Simulation summary

Within r²SCAN, the (1 0 0) surface of La$_{4}$InTe$_{3}$ [#139] (9.6 Å slab) is found to have a work function of 3.05 eV.